Calculated properties

- amorphous SiO2 with 4.1 OH/nm², reaction [C2F3O2]* + Ru(EtCp)2 → EtCp* + [C2F3O2]Ru(EtCp) (Ru(EtCp)2 = bis(ethylcyclopentadienyl)ruthenium) at a full inhibitor layer of CF3COOH (bound by CF3COOH + OH* → C2O2F3* + H2O; 3.4 per nm²), less one molecule per cell,, 1.45 nm² cell: r²SCAN+rVV10 (remark: not checked against measurements; a higher saddle may lie on the way; from a constrained structure, not a true saddle; one patch of a glass that a learned potential made; the slab has a lower form) transition-state energy (relative to the separated reactants) 1.58 eV, activation barrier (from the adsorbed state) 2.43 eV